{"formula": "tetragonal SnCoSc", "sg": "P42/mmc, tetragonal", "case": "transition: Néel", "xc": "r2SCAN linear response", "Curie-Weiss temperature from linear response [K]": -240, "linear-response magnon bandwidth W [meV]": 343, "linear-response magnon speed [km/s]": 117.3}
{"formula": "monoclinic VCoCs2O5", "sg": "P21, monoclinic", "xc": "r²SCAN", "formation energy [eV/atom]": -2.1}
{"formula": "monoclinic NiS3", "sg": "P21, monoclinic", "xc": "PBE", "formation energy [eV/atom]": -0.2}
{"formula": "hexagonal ZnBe2K3As3", "sg": "P-62m, hexagonal", "xc": "r2SCAN+rVV10", "formation energy [eV/atom]": -0.6}
{"formula": "triclinic CrCaK2Cl6", "sg": "P-1, triclinic", "xc": "r2SCAN+rVV10", "maximum on-site magnetic moment [μB]": 3.39, "Js [T]": 0.00, "energy by which FM order is favored over the best competing order [meV per magnetic atom]": -6}
{"formula": "tetragonal TlZn2Sb2", "sg": "I4/mmm, tetragonal", "xc": "r²SCAN", "formation energy [eV/atom]": 0.0}
{"formula": "trigonal InGe3Te", "sg": "P-3m1, trigonal", "xc": "HSE06", "calculated VBM–CBM gap [eV]": 0.4}
{"formula": "SrGa3Si3", "sg": "Pm-3n", "xc": "r²SCAN", "formation energy [eV/atom]": -0.1}